Computed values

interstitial H near the a-ZrO2/a-SiO2 interface, depth of 0.8 Å in amorphous SiO2 from interface 1, 1 O neighbor(s) in charge state +1, 1 Zr neighbor(s) in charge state -1, EF = E_VBM of a-ZrO2, referenced to molecular H2 | HISS (remark: one site in one model; the H stays a proton, with its electrons on the stack's own atoms; not converged with the cell's size; not checked against measurements) | formation energy (charge 0): 1.62 eV
(H2)_i in amorphous In–Ga–Zn–O (In:Ga:Zn = 2:2:1), mean over sites beside voids | HISS + transition-state theory with r2SCAN prefactors (remark: a learned potential made the glass; not checked against measurements) | log10 of the lowest-barrier hop's rate per second (charge 0, from H2 to one H on metal and a hydroxyl, at 100 °C): 2.3 | log10 of the lowest-barrier hop's rate per second (charge 0, from H2 to one H on metal and a hydroxyl, at 250 °C): 5.1 | log10 of the lowest-barrier hop's rate per second (charge 0, from H2 to one H on metal and a hydroxyl, at 400 °C): 6.6
β-Si3N4(0001) with 6.0 OH and 6.0 NH per nm², recoil ejection of H from the surface, kick along the outward normal to the H atom, which has 1 H-O bond to the surface and lies 0.07 Å below the highest atom, 1.50 nm² cell at 0 K | r2SCAN+rVV10 on r2SCAN geometries (remark: not checked against measurements) | frozen-atom removal energy (to take neutral H far away with every atom frozen): 5.18 eV
polar orthorhombic (Pca21) HfO2 with uncompensated vacancies on 3.12% of the O sites, (001) film at +2% biaxial strain, Hf32O62 cell, single domain, axis 1 the long one and 3 along the polarization as counted from fluorite | r2SCAN (remark: not checked against measurements) | elastic constant C11: 256 GPa | elastic constant C22: 373 GPa | elastic constant C33: 343 GPa | elastic constant C23: 105 GPa | elastic constant C13: 65 GPa | elastic constant C12: 78 GPa
CaPd2P2 (I4/mmm), geometry optimized at the r²SCAN level | r2SCAN + Boltzmann transport with a constant mean free path (remark: this method missed its lab check; the mean Hall coefficient's sign depends on the scattering that is assumed; the bands' parts of the mean Hall coefficient nearly cancel, so unequal scattering could change even its sign) | ordinary weak-field Hall coefficient at 295 K (negative if electron-like) (field along a): 0.007 ×10⁻¹⁰ m³/C | ordinary weak-field Hall coefficient at 295 K (negative if electron-like) (field along c): 0.458 ×10⁻¹⁰ m³/C | ordinary weak-field Hall coefficient at 295 K (negative if electron-like) (averaged over directions): 0.157 ×10⁻¹⁰ m³/C
non-crystalline SiO2 with 4.1 surface OH groups per square nanometer, reaction Mo(cht)(CO)3 → Mo(cht)(CO)2* + CO (Mo(cht)(CO)3 = tricarbonyl(cycloheptatriene)molybdenum) at a full inhibitor layer of bis(dimethylamino)dimethylsilane (bound by SiMe2(NMe2)2 + H* → SiC4H12N* + C2H7N; 2.1 per nm²), less one molecule per cell,, cell footprint 1.45 nm² | r2SCAN+rVV10 (remark: not checked against measurements; a lower path may exist; an unconfirmed saddle; one patch of a glass that a learned potential made; the reference layer relaxed to a lower form; the slab has a lower form) | transition-state energy (relative to the separated reactants): 1.04 eV | activation barrier (from the adsorbed state): 1.84 eV | shift of the transition-state energy by the inhibitor (inhibited less uninhibited surface, each at its best site): 0.36 eV
CH3NCHC(CH2)OH adsorbed on Ni-terminated δ-Ni2Si(100) (axes b < a < c) | detailed balance with unit sticking on optB88-vdW//rev-vdW-DF2 (remark: the same calculation in rev-vdW-DF2 missed its lab check on binding energies) | log10 of the desorption rate constant in s⁻¹ (200 °C): -2.8 | log10 of the desorption rate constant in s⁻¹ (300 °C): 0.8 | log10 of the desorption rate constant in s⁻¹ (400 °C): 3.4
amorphous InGaZnO4 (cooled at 270 K/ps), O atom (neighbours Ga at 1.85 Å (which has 4 O), Zn at 2.00 Å (4 O), Zn at 2.08 Å (5 O), Zn at 2.28 Å (5 O); H at 2.00 Å; 2.0 Å from the defect) at interstitial H (charge 0; as H on metal; nearest metals Zn at 1.8 Å, Ga at 2.3 Å, Zn at 2.4 Å, Ga at 2.5 Å and Ga at 3.3 Å) | LAK on r2SCAN geometries (remark: a learned potential made the glass; the structure isn't a minimum in HSE06; this form is never the stable one in HSE06) | isotropic ¹⁷O hyperfine coupling: -76.0 MHz | principal ¹⁷O hyperfine value (smallest in size): -53.0 MHz | principal ¹⁷O hyperfine value (middle in size): -53.0 MHz | principal ¹⁷O hyperfine value (largest in size): -122 MHz
AlN(0001), with NH2 on three in four of the top Al atoms and NH3 on the rest, reaction N-H* + HfCp(NMe2)3 → N-Hf(NMe2)3* + CpH (HfCp(NMe2)3 = (cyclopentadienyl)tris(dimethylamido)hafnium), 1.00 nm² cell | rev-vdW-DF2//r2SCAN+rVV10 (remark: not checked against measurements; other bonds change too; the gaseous product is hardly bound there; the polar slab has an unscreened field) | reaction energy (from the separated reactants to the adsorbed products): 0.85 eV
amorphous indium zinc oxide with an atomic In:Zn ratio of 1:2, In atom (bonded to 6 O at 2.13 to 2.40 Å), quenched, defect-free, sample ID 1 | r2SCAN (remark: such values missed their lab check, which had only other elements; a learned potential made the glass; the sign means little, as η is near 1) | quadrupole coupling C_Q of ¹¹⁵In: -147 MHz | field-gradient asymmetry η: 0.95
PtCl2(CO)2 + SiH4 → PtH(SiH3)Cl2(CO)2 (gas phase, oxidative addition) | ωB97M-V//ωB97X-D3(BJ) | Eckart tunneling factor at the highest transition state (100 °C): 1 | Eckart tunneling factor at the highest transition state (200 °C): 1 | Eckart tunneling factor at the highest transition state (300 °C): 1 | Eckart tunneling factor at the highest transition state (400 °C): 1
clean (111) surface of copper, reaction FC6H4NH2 → C6H5FN* + H* (by N-H scission), surface cell area 0.88 nm², p = 10 Pa | transition-state theory on optB88-vdW//r2SCAN+rVV10 (remark: r2SCAN+rVV10 missed its lab check on sticking probabilities) | Arrhenius activation energy of the reaction from the adsorbed state (250 °C): 1.47 eV | log10 of the rate constant of the reaction from the adsorbed state in s⁻¹ (250 °C): -1.1 | log10 of the reverse rate constant in s⁻¹ (250 °C): 4.1 | log10 of the reaction probability per collision (250 °C): -10.0
cyclo[C(CC)CHCHC(CH)CHCH]* + * → cyclo[C(C)CHCHC(CC)CHCH]* + H* over Ru(0001) | harmonic transition-state theory on optB88-vdW//rev-vdW-DF2 (remark: the same calculation in rev-vdW-DF2 missed its lab check on barriers) | log10 of the forward rate constant in s⁻¹ (200 °C): 8.5 | log10 of the forward rate constant in s⁻¹ (300 °C): 9.4 | log10 of the forward rate constant in s⁻¹ (400 °C): 10.0 | log10 of the backward rate constant in s⁻¹ (300 °C, per site at unit coverages): 7.3
zinc blende silicon carbide, substitutional H impurity at the C site, relaxed off-site H, interstitial–vacancy-like configuration, defect charge +1 | r2SCAN + T-matrix (remark: not checked against measurements; the defect's scattering is probably a little low; a weak resonance can come from the cell's size) | resonant phonon-scattering frequency: 4.5 THz
gaseous BO2, name: boron dioxide | ωB97M-V//ωB97X-D3(BJ) | adiabatic electron affinity: 4.36 eV
O vacancy near the interface of the (001) face of monoclinic HfO2 on amorphous SiO2, 5.9 Å into the monoclinic HfO2 from interface 1, total charge 0, reaction: among the atoms of the O vacancy + H2, a step that breaks Hf-H, Hf-H and Hf-H and forms Hf-H and Hf-H | HSE06 (remark: one path at one site in one model; not checked against measurements) | energy of the initial state relative to the neutral site alone and H2 in the gas: -0.88 eV | energy of the final state relative to the neutral site alone and H2 in the gas: -0.77 eV
*CH3C(O)NCH → *CH3C(O)NC + *H over Ir(111) | r2SCAN+rVV10//rev-vdW-DF2 (remark: not checked against measurements) | reaction energy (each species adsorbed separately): -0.27 eV
bare Mo(110), reaction C4H7O* + H2 → butanal + H* at a full inhibitor layer of butanal (bound by butanal → C4H7O* + ½ H2; 5.9 per nm²), 1.54 nm² cell | optB88-vdW//r2SCAN+rVV10 (remark: r2SCAN+rVV10 missed its lab check on layers' densities and losses; a lower path may exist; the reference surface relaxed to a lower form; the saddle may be that of another motion) | transition-state energy (relative to the separated reactants): 0.77 eV | largest barrier from a minimum on the path itself: 0.82 eV
perovskite-phase SrTiO3 with Ca occupying 4 of the Sr sites in 8 formula units, one quasi-random cell, (001) film at +2% biaxial strain, space group Pm | r2SCAN+rVV10 (remark: not checked against measurements; the perovskite cell's tilts and polarity may come from its cation order; for one orientation of the dopants) | strain energy relative to the stress-free cell: 28.3 meV per formula unit
ionization of the monoanion [NbOF3(OH)(H2O)]⁻ to the dianion [NbOF3(OH)2]²⁻ and H⁺ in aqueous media | PBE0-D3(BJ)/SMD//B3LYP-D4 with 12 explicit outer waters (remark: the same calculation in ωB97M-V/SMD missed its lab check; the method's mean absolute error on like measurements is 2.2 log units) | pKa at 25 °C: 5.7
monoclinic zirconia, substitutional Te impurity at the O site, O sublattice position coordinated by 3 Zr atoms, mean separation 2.09 Å, total spin magnetization 0 μB (charge state +8), 1 μB (charge state +7) | HSE06 + one-dimensional multiphonon theory (remark: it has rearranged away from the named sites; one charge is never the lowest (negative U); an unsure charge correction; one vibration describes it poorly; other routes probably dominate; such values missed their lab check badly, and real capture can be far faster) | direct multiphonon capture cross-section at 300 K (electron capture at charge +8): 3.4e-19 cm² | direct multiphonon capture cross-section at 150 K (electron capture at charge +8): 3.1e-19 cm² | direct multiphonon capture cross-section at 450 K (electron capture at charge +8): 7.1e-19 cm² | direct multiphonon capture coefficient at 300 K (electron capture at charge +8): 2.2e-12 cm³/s | activation energy of the capture cross-section near 300 K (electron capture at charge +8): 0.03 eV
amorphous In-Ga-Zn oxide (In:Ga:Zn = 5:1:6), O atom (bonded to 1 In and 3 Zn; to 1 In and 2 Zn without the defect; 3.92 Å from the defect) at interstitial H (charge -1; as a hydroxyl; nearest metals In at 2.5 Å, In at 2.6 Å, Zn at 2.6 Å, Zn at 2.7 Å and In at 2.9 Å) | r2SCAN (remark: not checked against measurements; a learned potential made the glass; it may ionize in a larger cell; metals trap two of the electrons, and in HSE06 such forms are almost never as stable as charge +1; includes a lasting rearrangement of the glass; without the cell's charged background, about 0.2 eV higher per unit of positive charge; with the core hole its sign may differ) | initial-state O 1s binding-energy shift (relative to its element's mean in the defect-free film): -0.10 eV | initial-state O 1s binding-energy shift (relative to the same atom without the defect): -0.16 eV
clean NiSi(010) (Pnma setting, b the shortest axis), C atom (bonded to H and 2 C, and to Si of the surface) of intact adsorbed pyridine, adsorbed at a surface density of 0.89 × 10¹⁴ per cm² | PBEsol ΔSCF on r2SCAN+rVV10 geometries (remark: its lab check passed, but had no case like this; the thin slab distorts; the surface is metastable, as it has a lower form) | core-level C 1s binding energy (from the Fermi level, calibrated to one measured line): 284.83 eV
reaction Al(iPr-amd)(C2H5)* → Al(iPr-amd)* + C2H5* on Al/Ni-terminated NiAl(110), iPr-amd: N,N'-diisopropylacetamidinate | harmonic transition-state theory on optB88-vdW//rev-vdW-DF2 (remark: the same calculation in rev-vdW-DF2 missed its lab check on barriers) | log10 of the forward rate constant in s⁻¹ (200 °C): 6.5 | log10 of the forward rate constant in s⁻¹ (300 °C): 7.8 | log10 of the forward rate constant in s⁻¹ (400 °C): 8.7 | log10 of the backward rate constant in s⁻¹ (300 °C, per site at unit coverages): 9.3
a-InGaZnO (In:Ga:Zn = 1:2:1), O atom (bonded to 3 In and 1 Ga at 1.98 to 2.23 Å), quenched, defect-free, sample ID 4 | r2SCAN (remark: such values missed their lab check; a learned potential made the glass) | quadrupole coupling C_Q of ¹⁷O: 1.69 MHz | field-gradient asymmetry η: 0.40
zinc blende gallium antimonide, Cl interstitial defect | r2SCAN+rVV10 | distance from the Cl atom to its nearest neighbour, Ga (charge +1): 2.29 Å
gas-phase EI fragmentation pathway GeF(OH)3 + e⁻ → Ge(OH)3 + F⁺ + 2e⁻ | B2GP-PLYP-D3(BJ)//ωB97X-D3(BJ) (remark: not checked against measurements) | thermochemical threshold energy at 0 K: 22.85 eV
clean (110) surface of tungsten, inhibitor layer of (dimethylamino)trimethylsilane (bound by SiMe3(NMe2) → SiC5H14N* + ½ H2), cell footprint 1.48 nm² | r2SCAN+rVV10 (remark: this method missed its lab check on layers' densities and losses) | saturation coverage (until sites run out or further molecules gain over 1.2 eV less than the first): 2.0 molecules per nm²
a-InGaZnO (In:Ga:Zn = 2:1:1), O atom (bonded to 1 In, 1 Ga and 1 Zn; 3.57 Å from the defect) at interstitial H (charge -1; as H on metal; nearest metals In at 1.7 Å, In at 2.1 Å, Zn at 2.5 Å, In at 3.2 Å and In at 3.4 Å) | r2SCAN (remark: such values missed their lab check; a learned potential made the glass; usually not the lowest form at this charge; includes a lasting rearrangement of the glass) | quadrupole coupling C_Q of ¹⁷O: 4.71 MHz | field-gradient asymmetry η: 0.89
gaseous SiFBrI, name: bromofluoroiodosilyl radical | ωB97X-D3(BJ) | harmonic wavenumber (mode 1 of 6 in ascending order): 94 cm-1 | harmonic wavenumber (mode 2 of 6 in ascending order): 183 cm-1 | harmonic wavenumber (mode 3 of 6 in ascending order): 227 cm-1 | harmonic wavenumber (mode 4 of 6 in ascending order): 369 cm-1 | harmonic wavenumber (mode 5 of 6 in ascending order): 481 cm-1 | harmonic wavenumber (mode 6 of 6 in ascending order): 889 cm-1
gaseous Mo(PF3)2⁺, sextet, cation of: bis(trifluorophosphine)molybdenum | r2SCAN-D4//ωB97X-D3(BJ) (remark: a ground state's spin is unsure) | electronic energy of the quartet relative to the sextet: 0.09 eV
amorphous indium zinc oxide with an atomic In:Zn ratio of 1:3, Zn atom (bonded to 4 O at 1.90 to 2.06 Å), quenched, defect-free, sample ID 1 | HSE06 on r2SCAN geometries (remark: such values missed their lab check; a learned potential made the glass) | quadrupole coupling C_Q of ⁶⁷Zn: 27.0 MHz